Simulation summary

tetragonal (P4mm) PbZr0.5Ti0.5O3(001) sandwiched between short-circuited Cr(001) electrodes, 17 cation planes thick, ending in PbO, ordered alloy, bcc Cr strained to fit the film, abrupt single-domain model; r2SCAN+rVV10 (remark: this method missed its lab check; sensitive to spin; a band edge is near the Fermi level in r2SCAN+rVV10, so carriers may spill into the film; includes any change in the interface's bonding); effective screening length λ -0.011 angstrom